Computed values

We ran r2SCAN+rVV10 on rescaled PBEsol geometries on the A step (close-packed, with a square microfacet) on the (111) surface of Co (Fm-3m) (unreconstructed, one layer high, from the vicinal (557) surface with terraces 12.0 Å wide) (remark: such dipoles came out smaller than the few measured ones) and found that its step dipole moment per repeat unit (positive when it reduces the work function) is 0.211 D. We ran LDA on rescaled PBEsol geometries on the open step (edge ∥ [11-2]) on the (111) surface (Ti termination) of TiN (Fm-3m) (unreconstructed, one layer high, from the vicinal (243) surface with terraces 8.9 Å wide, lowest-energy edge termination in PBEsol at midway chemical potentials, whose least coordinated atom is Ti with 3 neighbours, with 1 more N atom per period than the crystal and its terraces would have) (remark: such dipoles came out smaller than the few measured ones) and found that its step dipole moment per repeat unit (positive when it reduces the work function) is 0.817 D.